cubic Y2O3, aluminum–aluminum complex (Al_Y–Al_Y), charge +1, spin 1/2, on the Y site with 6 O at a mean 2.28 Å and the Y site with 6 O at a mean 2.28 Å, about C1 symmetry, nucleus: Y with 6 O at 2.21 to 2.50 Å, 2.5 Å from the atom with the most spin, mean of 2 alike by PBEsol on HSE06 geometries (remark: a lower, rearranged state exists; the isotropic part lacks core polarization) -> isotropic HFCC of ⁸⁹Y 4.00 MHz, ⁸⁹Y dipolar hyperfine coupling constant T (A∥ = A_iso + 2T) 0.13 MHz